Computed values

r2SCAN run on P replacing Al at the Σ7 (321) symmetric tilt boundary about [-111] in CsCl-type NiAl, substituting for Al 0.5 Å from the boundary plane, one solute atom per 0.92 nm² (remark: not checked against measurements) finished: segregation energy from substitutional solution in the NiAl bulk (negative when the solute is bound) = -0.61 eV
r2SCAN+rVV10 run on SiMe3(OMe) adsorbed on hydroxylated monoclinic HfO2(-111), with 2.3 terminal OH and 2.3 bridging OH per nm², coverage 0.76 per nm², reacted: split into SiC3H9 (on O) and CH3O (on Hf), 1 Si-O bond opened (remark: not checked against measurements; other products may be lower) finished: reactive adsorption energy from the gas (negative if exothermic) = -1.47 eV
r2SCAN run on In-Ga-Zn oxide (amorphous, 1:3:2 metal atomic ratio), Ga atom (bonded to 4 O; 2.94 Å from the defect) at interstitial H (charge +1; as a hydroxyl; nearest metals Ga at 2.4 Å, Zn at 2.5 Å, Ga at 2.9 Å, In at 3.0 Å and In at 3.0 Å) (remark: not checked against measurements; a learned potential made the glass; without the cell's charged background, about 0.2 eV higher per unit of positive charge; with the core hole its sign may differ) finished: Ga 1s XPS binding energy shift (initial-state approximation) referenced to the mean of all Ga sites in the defect-free film = -0.13 eV, defect-induced initial-state shift in the Ga 1s binding energy of the same atom = 0.09 eV
LAK on r2SCAN geometries run on P-doped 4H-SiC (P6₃mc, 1.3×10²¹ cm⁻³, 2.78% of Si sites substituted), periodic array of neutral dopants, site beside 4 C (quasi-cubic), at the undoped r2SCAN lattice, site symmetry 3m, no spin-orbit coupling (remark: not checked against measurements; another form is close in energy, and other methods may prefer it; the Fermi level is uncertain) finished: Fermi level relative to the conduction band minimum = 0.359 eV
r2SCAN on HSE06 geometries run on bixbyite indium(III) oxide, H(i)-O(i) pair, charge 0, spin 1/2, about C1 symmetry, nucleus: O with 4 In at 2.16 to 2.22 Å, 2.52 Å from the atom with the most spin (remark: this charge is never the stable one) finished: ¹⁷O quadrupolar coupling constant C_Q = -1.19 MHz, ∫(ρ↑ − ρ↓) dV over the atom's Voronoi cell = 0.112 electrons
HSE06 run on diamond cubic silicon (Fd-3m, No. 227), point defect Pd(Si), charge -1, spin 1/2, about C1 symmetry, nucleus: Pd with 4 Si at 2.31 to 2.36 Å, part of the defect and with the most spin (remark: transition-metal guests' couplings missed their lab check; not the lowest state that a search found; the ground state is unsure; the orbital term is left out, and may be large) finished: dipolar ¹⁰⁵Pd hyperfine coupling constant T (A∥ = A_iso + 2T) = -21.8 MHz
transition-state theory on optB88-vdW//r2SCAN+rVV10 run on methylated a-SiO2 representing SiOCH, with surface densities of 2.8 nm⁻² for Si-CH3 and 1.4 nm⁻² for OH, reaction O-H* + Hf(OiPr)4 → O-Hf(OiPr)3* + iPrOH (Hf(OiPr)4 = tetraisopropoxohafnium), 1.45 nm² cell, gas at 10 Pa (remark: not checked against measurements; one patch of a glass that a learned potential made; the slab may have a lower form) finished: Arrhenius-form activation energy for release of the gaseous product from the surface at 250 °C = 0.98 eV, log10 k_des (k_des in s⁻¹) for the gaseous product at 250 °C = 8.2
r2SCAN+rVV10//rev-vdW-DF2 run on splitting of CH2CCC* into CH2C* + C2* on the mixed nickel/silicon-terminated NiSi(111) surface (remark: the same calculation in rev-vdW-DF2 missed its lab check; the surface itself rearranges; the barrier may be far too high, as the path may not begin at the reactant's lowest pose) finished: E_TS − E_IS, with the adsorbed reactant as initial state = 2.25 eV
r2SCAN + harmonic transition-state theory run on a Si dangling bond (backed by two Si and one O) near the interface of SiO2 on Si(001) (model 3), 0.7 Å into the Si from interface 2, total charge +1, reaction: Si-H + H on an anion → bare Si + H2 (remark: one path at one site in one model; the H2 is bound to the site; only H's modes are counted; no tunnelling; the same calculation in HSE06 missed its lab check) finished: factor by which the forward reaction is faster with hydrogen than with deuterium at 125 °C = 2.4, factor by which the forward reaction is faster with hydrogen than with deuterium at 400 °C = 1.8
HSE06 on r2SCAN geometries run on a-InZnO (In:Zn = 5:1), In atom (bonded to 4 O and 1 H; to 5 O without the defect; 2.16 Å from the defect) at an O vacancy holding one H (charge +1; as H on metal; the missing O was bonded to 3 In; nearest metals In at 2.1 Å, In at 2.3 Å, In at 2.5 Å, In at 3.1 Å and In at 3.2 Å) (remark: such values missed their lab check, which had only other elements; a learned potential made the glass) finished: quadrupole coupling constant C_Q of ¹¹⁵In = 472 MHz
optB88-vdW//rev-vdW-DF2 run on an adlayer of atomic N on Al/Co-terminated CoAl(110), 0.91 nm² cell (remark: not checked against measurements; the surface itself rearranges) finished: E_form per adsorbate (mean, 11.0 nm⁻², N2(g) reference) = -0.37 eV, E_form per adsorbate (mean, 13.2 nm⁻², N2(g) reference) = -0.24 eV
LC-ωPBE-D3(BJ)/SMD//B3LYP-D4 with no outer waters run on [Au(H2O)4]³⁺ + C2H7NO ⇌ [Au(C2H8NO)(OH)(H2O)2]³⁺ + H2O in water, ligand, in any protonation state: ethanolamine (remark: the same calculation in ωB97M-V/SMD missed its lab check; the method's mean absolute error on like measurements is 8.8 log units; a structure keeps a stray imaginary mode) finished: lg K for complex formation at 25 °C = 29.0